DFT results

Within r2SCAN, MgY2O4 (P21/m, no. 11) is found to have a computed VBM–CBM gap of 4.22 eV. Within r2SCAN+rVV10, GaAl2MoTe6 (P1) is found to have a computed VBM–CBM gap of 0.22 eV. perovskite SrHfS3 (Pnma) was studied in r2SCANh, where its computed VBM–CBM gap equals 1.57 eV. Within HSE06+D3, CuOHBr (P21/c, no. 14) is found to have a computed VBM–CBM gap of 2.87 eV. Mo2ZrO5 (C2/c, no. 15) was studied in r2SCAN, where its computed VBM–CBM gap equals 1.28 eV. Within HSE06, CoBa2O4 (P21/c, no. 14) is found to have a computed VBM–CBM gap of 3.08 eV. Within HSE06, Ba3P4 (Fdd2) is found to have a computed VBM–CBM gap of 1.11 eV. CuP (Cmcm) (no spin) was studied in r2SCAN+rVV10, where its computed VBM–CBM gap equals 0.00 eV. Within r2SCAN, GaNb6Ca (Pm-3, no. 200) is found to have a computed VBM–CBM gap of 0.00 eV. Within HSE06, NbTa2O8 (P-1, no. 2) is found to have a computed VBM–CBM gap of 3.55 eV. Within HSE06, Sr2SBr2 (R-3m, no. 166) is found to have a computed VBM–CBM gap of 4.63 eV. Al2FeTa (P1, no. 1) was studied in r2SCAN, where its computed VBM–CBM gap equals 0.00 eV.